## Si(110) covered with adsorbed hydrogen, reaction SiH3CH3(g) + H* → SiH2CH3* + H2(g) (exchange with a surface group; the molecule's Si atom gives one of its own H atoms to the leaving group, and takes the surface's) at a surface Si atom, computational cell spanning 1.25 nm^2
rev-vdW-DF2//r2SCAN+rVV10 results
remark: not checked against measurements
energy of adsorption of the unreacted species (exothermic taken as negative): -0.23 eV
reaction energy from separated reactants to separated products: -0.11 eV
energy of the adsorbed products relative to the separated reactants, prior to desorption: -0.17 eV
desorption energy of the gaseous byproduct: 0.05 eV

## α-cristobalite SiO2 cut along the (101) plane and hydroxylated to 4.9 Q³ Si–OH groups per nm², etch step (*NH)2(*O)SiF + HCl(g) → (*NH)2SiClF + *OH (HCl breaking the Si-O back bond; NH in place of two of the site's O neighbours), lateral cell size: 1.63 nm²
HSE06-D3(BJ)//r2SCAN+rVV10 results
remark: not checked against measurements
adsorption energy of the pre-reaction complex (negative if exothermic): -0.50 eV
reaction energy from separated reactants to product: 0.42 eV
reaction energy from separated reactants to product at the most favorable site found: 0.34 eV